The reaction O-TiCl3* + H2O → O-TiCl2(OH)* + HCl (co-reactant's ligand exchange; following O-H* + TiCl4 → O-TiCl3* + HCl; the grafted Ti is bonded to one O and two OH of the surface) on hydroxylated α-phase Al2O3(0001) at 15.3 bridging OH per nm² (cell area 1.37 nm²) was studied in transition-state theory on r²SCAN+rVV10 (remark: this method missed its lab check on barriers; the products lie above the transition state), where its log10 of the rate of crossing the barrier in s⁻¹ (from the gas at 1 Torr, per free site, 100 °C) equals 0.4, its log10 of the rate of crossing the barrier in s⁻¹ (from the gas at 1 Torr, per free site, 200 °C) equals 0.7, its log10 of the rate of crossing the barrier in s⁻¹ (from the gas at 1 Torr, per free site, 300 °C) equals 0.9, its log10 of the rate of crossing the barrier in s⁻¹ (from the gas at 1 Torr, per free site, 400 °C) equals 1.0, its log10 of the rate constant of crossing the barrier in s⁻¹ (from the adsorbed state, 100 °C) equals 0.7 and its log10 of the rate constant of crossing the barrier in s⁻¹ (from the adsorbed state, 200 °C) equals 3.1.
A Cl atom (bonded to 3 Ta of the surface) of reacted ClF3 (split into Cl (on Ta) and 3 × F (on Ta)) on pristine Ta(110) (θ = 0.81 nm⁻²) was studied in RPBE ΔSCF on r²SCAN+rVV10 geometries (remark: not checked against measurements; other products may be lower), where its core-level Cl 2p3/2 binding-energy shift (relative to Cl bonded to 3 F in gaseous ClF3, after adding the adsorbate-free surface's work function) equals -8.13 eV.
Within ωB97M-V/SMD//B3LYP-D4, the first intermediate along the water-hydrolysis pathway of the Si-Ge bond of Si(GeH3)(OH)F-GeH3 (SiGe cluster) in aqueous solution (3 further explicit waters, in pure water, associative path; at this point: adduct) is found to have a Si-Ge Wiberg bond order (bond to the leaving group) of 0.88, an intrinsic atomic orbital charge on the central Si of 1.23 e and an intrinsic atomic orbital charge on the leaving Ge of 0.14 e.
a free-standing Hf0.5Zr0.5O2 slab (parent phase: polar orthorhombic Pca21, orientation: (011), cation layers: 8) (polar axis along c, alternating Hf and Zr planes, clean surfaces) was studied in LDA on r²SCAN+rVV10 geometries (remark: not checked against measurements; it may have no barrier to the lower form; only metastable), where its vacuum level at the polarization's positive face minus that at its negative face equals -1.57 eV.
The ligand transfer O* + MoF6 → O-MoF5* + F*, which hands F to a top In atom (originally bonded to 5 O) on bare bixbyite In2O3(111) (1.78 nm² cell) was studied in r²SCAN+rVV10 (remark: not checked against measurements; a higher saddle may lie on the way; the ligand ends on another atom), where its activation barrier (from the adsorbed state) equals 0.22 eV, its transition-state energy (relative to the separated reactants) equals -1.72 eV, its reverse barrier equals 0.50 eV and its overall barrier (largest rise from any state to a later one) equals 0.22 eV.
Within harmonic transition-state theory on optB88-vdW//rev-vdW-DF2, CH3CH2CH2C* dissociation to CH3CH2CHC* and H* on Mo/Si-terminated t-MoSi2(110) (remark: the same calculation in rev-vdW-DF2 missed its lab check on barriers) is found to have a log10 of the forward rate constant in s⁻¹ (200 °C) of 7.4, a log10 of the forward rate constant in s⁻¹ (300 °C) of 8.5, a log10 of the forward rate constant in s⁻¹ (400 °C) of 9.3 and a log10 of the backward rate constant in s⁻¹ (300 °C, per site at unit coverages) of 10.0.
Within TASK, the Ga_Si defect near the interface of SiO2 with the polar faces of Al0.25Ga0.75N (SiO2/Al0.25Ga0.75N interface #2 (N-polar, (000-1)), 1.2 Å on the amorphous SiO2 side, bonded to 1N+3O) (remark: one site in one model; a metastable level in HSE06; the same calculation in HSE06 missed its lab check) is found to have a transition level above valence band of Al0.25Ga0.75N (0/-1) of 0.22 eV.
Within rev-vdW-DF2, CH4* → CH3* + H* over the clean Al-terminated D023-ZrAl3(110) surface is found to have a C-H distance in the transition state (breaking bond) of 1.52 Å, a magnitude of the transition state's imaginary frequency (rigid slab) of 1279 cm-1, a net Bader charge on the adsorbate in the transition state of -0.86 e and a zero-point correction to the forward barrier of -0.15 eV.
Within PBEsol, polar orthorhombic (Pca21) HfO2 with La on 6.25% of the cation sites and V on 6.25% of the cation sites (stress-free, one quasi-random Hf28La2V2O64 cell, single domain, axis 1 the long one and 3 along the polarization as counted from fluorite) (remark: not checked against measurements) is found to have an elastic constant C11 of 298 GPa, an elastic constant C22 of 347 GPa, an elastic constant C33 of 360 GPa, an elastic constant C23 of 125 GPa, an elastic constant C13 of 99 GPa and an elastic constant C12 of 116 GPa.
wurtzite AlN with 16.7% Ca and 16.7% Hf on the cation sublattice (uniform switching path through layered-hexagonal, (0001) film, ε_biax = +1%, one quasirandom Al32Ca8Hf8N48 cell) was studied in r²SCAN+rVV10, where its mean travel of the anions relative to the cations equals 1.060 Å and its effective charge of an anion over its travel equals -3.06 e.
SiH2I2* → SiHI2* + H* on Co/Si-terminated CoSi(100) with 2.6 acac per nm² (1.56 nm² cell, acac: acetylacetonate) was studied in harmonic transition-state theory on r²SCAN+rVV10//rev-vdW-DF2 (remark: the same calculation in rev-vdW-DF2 missed its lab check on clean surfaces' barriers; the slab's lower magnetic state isn't used), where its log10 of the backward rate constant in s⁻¹ (300 °C, per site at unit coverages) equals 9.1 and its log10 of the reaction probability per collision from the gas (300 °C, if the layer doesn't block it) equals 0.0.
A substitutional carbon impurity at the oxygen site complexed with a substitutional scandium impurity at the zirconium site in monoclinic ZrO2 in P21/c, No. 14 (charge 0, spin 1/2, on the O site with 3 Zr at a mean 2.09 Å, about C1 symmetry, nucleus: Zr with 6 O at 2.11 to 2.29 Å and 1 C at 2.22 Å, 2.22 Å from the atom with the most spin) was studied in DD-PBE0 on HSE06 geometries (remark: this charge is never the stable one), where its quadrupole coupling eQVzz/h of ⁹¹Zr equals -35.4 MHz and its net spin on the atom (in its Voronoi cell) equals 0.017 electrons.
Within collision-limit rate theory on PBE0-D3(BJ)//ωB97X-D3(BJ), gas-phase ligand exchange between TaHI4 and BH3 to form TaH2I3 and BH2I (remark: not checked against measurements; no saddle was found, and the real rate may be far lower; the pair may be trapped as a complex) is found to have a log10 of an upper bound on the rate constant in cm³ molecule⁻¹ s⁻¹ (100 °C, high-pressure limit) of -16.6, a log10 of an upper bound on the rate constant in cm³ molecule⁻¹ s⁻¹ (200 °C, high-pressure limit) of -14.8, a log10 of an upper bound on the rate constant in cm³ molecule⁻¹ s⁻¹ (300 °C, high-pressure limit) of -13.5 and a log10 of an upper bound on the rate constant in cm³ molecule⁻¹ s⁻¹ (400 °C, high-pressure limit) of -12.6.
Within PBEsol, the band of the umbrella of SiH3 bonded to Si (one mode per cell) at the reacting site after the step Si2H6(g) → Si2H5* + H* (at two neighbouring top atoms (bare Si and bare Si)) on H-terminated Si(111) (apart from the reaction site) (1.2 nm² surface cell) (remark: not checked against measurements; the product may have lower forms; rough, from few k-points) is found to have an infrared intensity (per cell, summed over both in-plane directions) of 260 km/mol.
A Zn atom (bonded to 4 O; to 5 O without the defect; 2.53 Å from the defect) at an O vacancy (charge 0; the missing O was bonded to 2 In and 2 Zn; nearest metals In at 1.5 Å, In at 2.0 Å, Zn at 2.5 Å, Zn at 2.9 Å and Zn at 3.0 Å) in amorphous In-Zn-O with In:Zn = 1:3 was studied in LAK on r²SCAN geometries (remark: such values missed their lab check; a learned potential made the glass; includes a lasting rearrangement of the glass), where its quadrupole coupling C_Q of ⁶⁷Zn equals -16.2 MHz.
Within PBEsol on r²SCAN geometries, vacancy-mediated iron diffusion in trigonal Ni2Al3 in P-3m1, No. 164 (occupying the Ni lattice site, associated with a missing Ni atom) (remark: not checked against measurements) is found to have a solute-vacancy binding energy (positive if they attract) of 0.11 eV.
Cu at the Σ19(331)[1-10] STGB in fcc Al (0.87 nm² per solute atom) was studied in r²SCAN (remark: only its sign was checked against measurements), where its Rice-Wang change in the work of separation per solute atom (negative if embrittling) (solute left where the cleavage finds it) equals 0.56 eV and its change in the work of separation per area (solute left where the cleavage finds it) equals 0.10 J/m².
An O atom (bonded to 4 In; 2.72 Å from the defect) at an O vacancy holding one H (charge -1; as H on metal; the missing O was bonded to 4 In; nearest metals In at 2.0 Å, In at 2.5 Å, In at 2.5 Å, Ga at 2.7 Å and In at 3.2 Å) in amorphous In-Ga-Zn-O (In:Ga:Zn = 10:1:1) was studied in LAK on r²SCAN geometries (remark: such values missed their lab check; a learned potential made the glass; it may ionize in a larger cell; metals trap two of the electrons, and in HSE06 such forms are almost never as stable as charge +1; includes a lasting rearrangement of the glass), where its quadrupole coupling C_Q of ¹⁷O equals -3.34 MHz.
P on Si's site with added H near the interface of HfSiO4 on Si(001) (3.2 Å into the Si from interface 1, the upper (001) face of Si against HfSiO4) was studied in HSE06 (remark: one site in one model; not checked against measurements), where its binding energy (positive if bound) relative to a free H atom (charge 0 before and after) equals 2.31 eV and its binding energy (positive if bound) relative to a free H atom (Fermi level at the CBM of Si) equals 2.31 eV.
A molybdenum interstitial defect in 4H-SiC in P63mc, No. 186 (4H polytype, charge +3, spin 3/2, about C3v symmetry, nucleus: Si with 4 C at 1.87 to 1.88 Å, 3.97 Å from the atom with the most spin, mean of 3 alike) was studied in HSE06 (remark: the ground state is unsure; the isotropic part lacks core polarization), where its isotropic ²⁹Si hyperfine coupling a equals 5.00 MHz and its axial ²⁹Si hyperfine coupling b (A∥ = a + 2b) equals 0.16 MHz.
the reaction Cu(hfac)(cod)* → Cu(hfac)* + cod* on Al-terminated θ-CuAl2(001) precovered with 3.8 C2H5 per nm² (1.83 nm² cell, cod: 1,5-cyclooctadiene, hfac: hexafluoroacetylacetonate) was studied in rev-vdW-DF2 (remark: the surface itself rearranges; the layer rearranges into a higher form than its reference, and a lower one may exist; further bonds break past the saddle), where its Cu-C distance in the transition state (breaking bond) equals 2.73 Å, its magnitude of the transition state's imaginary frequency (rigid slab) equals 39 cm-1, its net Bader charge on the adsorbate in the transition state equals -2.49 e and its zero-point correction to the forward barrier equals -0.03 eV.
One impact of a neutral 25 eV He atom on rearranged amorphous Si3N4 with NH2 and NH groups (incident along the normal, aimed at a point 0.1 Å from the highest Si atom, on a line that passes 0.60 Å from H 0.7 Å above the top and 0.66 Å from N at the top, slab at 0 K) was studied in r²SCAN molecular dynamics (remark: one trajectory, not a mean; a learned potential made the glass), where its greatest recoil energy of any of the slab's H atoms equals 3.58 eV.
Na_i near the a-Al2O3/a-InGaZn4O7 interface (1.4 Å into the amorphous Al2O3 from interface 1, bonded to 6 O at charge +1) was studied in TASK (remark: one site in one model; shallow levels aren't counted), where its stable charge across the gap of amorphous InGaZn4O7 equals 1 e.
Within PBEsol on rescaled r²SCAN geometries, an excess fluorine atom in a-Ti37Al27C36 (in one cell, at the highest saddle of the easiest endless path, with nearby atoms Al 1.73, Ti 2.01, Al 2.54 Å away, without zero-point energy) (remark: not checked against measurements; a cell of the glass isn't fully settled; the settled glass's own saddles weren't calculated, which makes the barrier unsure; for H in metallic glasses such barriers are mostly above the measured ones; a learned potential made the glass) is found to have an activation energy of permeation (per atom, from F2 gas) of -2.18 eV.